Ga₂GeSe in P3̄m1, no. 164 by HSE06 hybrid DFT → magnetization M 0.0 μB/atom
KNiO₂ in Pmmn, no. 59 by r2SCAN+U → magnetization M 0.0 μB/atom
MgAl7 in Fm-3m by r2SCAN meta-GGA → magnetization M 0.0 μB/atom
NbGe in Pnma by DFT (PBEsol) → magnetization M 0.0 μB/atom
BaSi2 in I41/amd by r2SCAN meta-GGA → magnetization M 0.0 μB/atom
SrBe2B in Cmmm by r2SCAN+rVV10 → magnetization M 0.0 μB/atom
Cd2TeS in P-4m2 by r2SCAN meta-GGA → magnetization M 0.0 μB/atom
Al₂Ge₃O₉ in P2/m, no. 10 by HSE06 hybrid DFT → magnetization M 0.0 μB/atom